Simulation summary

When a substitutional germanium impurity at the gallium site in zinc-blende GaAs (growth conditions chosen to minimise the dopant's formation energy, chemical potentials of -0.05 eV (Ge) and -0.84 eV (Ga) referenced to the elements) is calculated with r2SCAN with HSE06 band edges + a hydrogenic model with r2SCAN's band mass (remark: not checked against measurements), the formation energy with Fermi level at valence band top (charge 0) is 1.03 eV. When interstitial F in HfSiO4 [I41/amd] (in the growth that favours it most, with chemical potentials relative to the elements of -2.73 eV for F) is calculated with r2SCAN with HSE06 band edges (remark: a lower state may be missing; not checked against measurements), the formation energy with Fermi level at valence band top (charge +1) is 1.94 eV, the formation energy with Fermi level at valence band top (charge -1) is 6.09 eV and the formation energy with Fermi level in mid gap is 2.47 eV. When an interstitial potassium atom in 2H-WSe₂ (at the chemical-potential limit giving the lowest formation energy, Δμ(K) = -1.48 eV (elemental reference)) is calculated with r2SCAN+rVV10 with HSE06 band edges + a hydrogenic model with r2SCAN's band mass (remark: a lower state may be missing; not converged with the cell's size; not checked against measurements), the formation energy with Fermi level at valence band top (charge 0) is 3.36 eV. When a substitutional tungsten impurity at the silicon site in GeSi₃ [P-4m2] (at the 1c lattice site of an ordered alloy, with 4 silicon neighbours averaging 2.36 Å from the site, grown to favour this defect most, with tungsten at a chemical potential of -0.93 eV and silicon at 0 eV, taking the pure elements as zero) is calculated with r2SCAN with HSE06 band edges (remark: not checked against measurements), the formation energy with Fermi level at valence band top (charge +2) is 5.18 eV, the formation energy with Fermi level at valence band top (charge +1) is 4.92 eV, the formation energy with Fermi level at valence band top (charge 0) is 4.41 eV, the formation energy with Fermi level at valence band top (charge -1) is 5.24 eV and the formation energy with Fermi level in mid gap is 4.41 eV. When a substitutional germanium impurity at the carbon site in 4H-SiC [P6₃mc] (at the 2b Wyckoff position, CN = 4 (Si), d_avg = 1.88 Å, growth conditions most favourable for incorporation, Δμ(Ge) = 0 eV, Δμ(C) = -0.59 eV, zero = pure element) is calculated with r2SCAN with HSE06 band edges (remark: not converged with the cell's size; not checked against measurements), the formation energy with Fermi level at valence band top (charge +1) is 3.45 eV, the formation energy with Fermi level at valence band top (charge 0) is 4.10 eV and the formation energy with Fermi level in mid gap is 4.10 eV. When an interstitial potassium atom in 2H-WS₂ (at the chemical-potential limit giving the lowest formation energy, Δμ(K) = -1.25 eV (elemental reference)) is calculated with r2SCAN+rVV10 with HSE06 band edges + a hydrogenic model with r2SCAN's band mass (remark: a lower state may be missing; not converged with the cell's size; not checked against measurements), the formation energy with Fermi level at valence band top (charge 0) is 3.14 eV. We ran r2SCAN+rVV10 with HSE06 band edges + a hydrogenic model with r2SCAN's band mass on a substitutional antimony impurity at the tellurium site in 2H-MoTe₂ [P6₃/mmc] (growth conditions chosen to minimise the dopant's formation energy, chemical potentials of -0.03 eV (Sb) and -0.35 eV (Te) referenced to the elements) (remark: not checked against measurements) and found that its formation energy with Fermi level at valence band top (charge 0) is 1.21 eV. We ran r2SCAN with HSE06 band edges on interstitial Cr in zinc-blende AlAs [F-43m] (in the growth that favours it most, with chemical potentials relative to the elements of -0.02 eV for Cr) (remark: a lower state may be missing; the defect may not keep this charge in a larger cell; an unsure finite-size correction; not checked against measurements) and found that its formation energy with Fermi level at valence band top (charge +3) is 0.95 eV. We ran r2SCAN with HSE06 band edges on a substitutional oxygen impurity at the nitrogen site in wurtzite InN (growth conditions Δμ_O = -3.1 eV and Δμ_N = -0.2 eV, measured from the elemental solids or gases) (remark: an unsure finite-size correction; not checked against measurements) and found that its formation energy with Fermi level at valence band top (charge +1) is -1.34 eV and its formation energy with Fermi level in mid gap is -1.00 eV. We ran r2SCAN with HSE06 band edges on a substitutional ruthenium impurity at the aluminum site in corundum (Al₂O₃) (growth conditions chosen to minimise the dopant's formation energy, chemical potentials of 0 eV (Ru) and -5.57 eV (Al) referenced to the elements) (remark: an unsure finite-size correction; not checked against measurements) and found that its formation energy with Fermi level at valence band top (charge -4) is 29.82 eV and its formation energy with Fermi level at valence band top (charge -5) is 37.42 eV. We ran r2SCAN+rVV10 with HSE06 band edges on a substitutional sulfur impurity at the selenium site in α-As₂Se₃ (occupying the 4e lattice site, which has 2 arsenic nearest neighbours at 2.41 Å on average, grown to best favour this defect, with sulfur and selenium chemical potentials of -0.28 eV and -0.2 eV measured from their elemental values) (remark: the defect may not keep this charge in a larger cell; not checked against measurements) and found that its formation energy with Fermi level at valence band top (charge -1) is 2.14 eV. We ran r2SCAN with HSE06 band edges on an interstitial arsenic atom in rhombohedral TiBaO₃ (at the chemical-potential limit giving the lowest formation energy, Δμ(As) = 0 eV (elemental reference)) (remark: a lower state may be missing; an unsure finite-size correction; not checked against measurements) and found that its formation energy with Fermi level at valence band top (charge +5) is -4.31 eV. We ran r2SCAN with HSE06 band edges on a substitutional silicon impurity at the aluminum site in wurtzite AlN (growth conditions chosen to minimise the dopant's formation energy, chemical potentials of 0 eV (Si) and -1.02 eV (Al) referenced to the elements) (remark: not checked against measurements) and found that its formation energy with Fermi level at valence band top (charge +1) is -3.12 eV, its formation energy with Fermi level at valence band top (charge -1) is 8.28 eV and its formation energy with Fermi level in mid gap is -0.32 eV. We ran r2SCAN with HSE06 band edges on a substitutional copper impurity at the silicon site in zinc-blende GeSi [F-43m] (growth conditions chosen to minimise the dopant's formation energy, chemical potentials of -0.1 eV (Cu) and 0 eV (Si) referenced to the elements) (remark: not checked against measurements) and found that its formation energy with Fermi level at valence band top (charge -1) is 2.20 eV, its formation energy with Fermi level at valence band top (charge -2) is 3.22 eV and its formation energy with Fermi level in mid gap is 1.65 eV. We ran r2SCAN with HSE06 band edges on an interstitial arsenic atom in ferroelectric TaLiO₃ [R3c] (at the chemical-potential limit giving the lowest formation energy, Δμ(As) = 0 eV (elemental reference)) (remark: a lower state may be missing; the guest may have taken a host atom's site; not checked against measurements) and found that its formation energy with Fermi level at valence band top (charge +3) is -6.66 eV, its formation energy with Fermi level at valence band top (charge +1) is 1.72 eV and its formation energy with Fermi level in mid gap is 1.50 eV. We ran r2SCAN with HSE06 band edges + a polaron self-interaction correction on a substitutional carbon impurity at the nitrogen site in cubic BN (growth conditions chosen to minimise the dopant's formation energy, chemical potentials of 0 eV (C) and -2.47 eV (N) referenced to the elements) (remark: not checked against measurements) and found that its formation energy with Fermi level at valence band top (charge 0) is 2.32 eV.